Task: estimate the r²SCAN result for CoAl6Si2 (No. 189).
Answer: mean atoms-in-molecules (AIM) basin volume for Co 29.9 Å^3, mean atoms-in-molecules (AIM) basin volume for Al 8.3 Å^3 and mean atoms-in-molecules (AIM) basin volume for Si 28.2 Å^3